Computed values

1. TlAuO2 [Cmcm, #63]: vdW-DF-cx E_form -0.32 eV/atom
2. MgRh6P4 [P-6m2, #187]: r2SCAN+rVV10 calculated VBM–CBM gap 0.00 eV